RPBE//rev-vdW-DF2 run on step from cyclo[C(C(C)(CH3))CHCC(C)CHCH]* and O* (initial state) to cyclo[C(C(C)(CH2))CHCC(C)CHCH]* and OH* (final state) on the Ru(10-11) facet (remark: not checked against measurements) finished: ΔE_rxn (species adsorbed separately) = 0.94 eV
optB88-vdW//rev-vdW-DF2 run on elementary step CH3C(CH2)OH* + * → CH3C(CH)OH* + H* on Mo(110) (remark: not checked against measurements) finished: ΔE_rxn (species adsorbed separately) = -0.55 eV
r2SCAN+rVV10//rev-vdW-DF2 run on the reaction CH2NH2* → CH2NH* + H* on Al/Rh-terminated RhAl(110) (remark: not checked against measurements) finished: ΔE_rxn (species adsorbed separately) = -0.13 eV
RPBE//rev-vdW-DF2 run on surface reaction Al(C2H5)(acac)(ads) → Al(C2H5)(ads) + acac(ads) on Al/Sc-terminated Al3Sc(111), acac: acetylacetonate (remark: this method puts whole depositions too far uphill) finished: ΔE_rxn (species adsorbed separately) = -0.32 eV